{"compound": "Cs3PoSe", "space_group": "P-6", "system": "substitutional Sb on the Po site (site 2 of 2), 1 in 6", "method": "optB86b-vdW", "net spin magnetic moment per cell [Bohr magnetons]": 0.998, "maximum site-projected spin moment [Bohr magnetons]": 0.270}